Task: estimate the r2SCAN+rVV10 result for the band of the rock of SiH3 bonded to Si (2 modes per cell) at the reacting site after the step Si2H6(g) → Si2H5* + H* (at two bonded surface atoms (bare Si and bare Si)) on H/Si(110) (H-capped everywhere but the reacting site) (1.3 nm² cell) (remark: the product may have lower forms).
Answer: harmonic vibrational frequency (intensity-weighted average) 511 cm⁻¹

Task: estimate the r2SCAN+rVV10 result for the band of the symmetric C-H stretch of CH3 bonded to Si (one mode per cell) at the reacting site after the step O-H* + SiMe2(NMe2)2 → O-SiMe(NMe2)2* + CH4 on a-SiO2 (4.1 OH/nm²) (1.5 nm² cell) (remark: such values missed their lab check in r2SCAN+rVV10; one small patch, and a learned potential made the glass; the product may have lower forms).
Answer: band position (harmonic approximation) 3020 cm⁻¹, ν_anh (Morse estimate) 2893 cm⁻¹ and harmonic frequency with H replaced by D 2171 cm⁻¹

Q: What does r2SCAN+rVV10 give for the band of the Ge-S stretch of SH bonded to Ge (one mode per cell) at the reacting site after the step H2S(g) → SH* + H* (at two bonded surface atoms (bare Ge and bare Ge)) on H/Ge(110) (H-capped everywhere but the reacting site) (1.4 nm² cell) (remark: the product may have lower forms)?
A: The band position (harmonic approximation) is 366 cm⁻¹ and the harmonic frequency with H replaced by D is 361 cm⁻¹.

Task: estimate the GGA-PBEsol result for the band of the N-H stretch of hydrogen-bonded NH2 bonded to Si (one mode per cell) at the reacting site after the step N-H* + Hf(NMe2)4 → N-Hf(NMe2)3* + HNMe2 on β-Si3N4(0001) with 6.0 NH2 and 6.0 NH per nm² (1.5 nm² cell) (remark: such values missed their lab check in r2SCAN+rVV10; the product may have lower forms).
Answer: band position (harmonic approximation) 3230 cm⁻¹

Q: What does HSE06 at r2SCAN's lattice give for the N–H complex (N_O–H_i) in polar orthorhombic hafnium oxide in Pca2_1 (charge -2, at a 4-fold site of O, C1 symmetry, local vibrational mode: the highest of 3)?
A: The harmonic wavenumber ν̃ is 1543 cm⁻¹.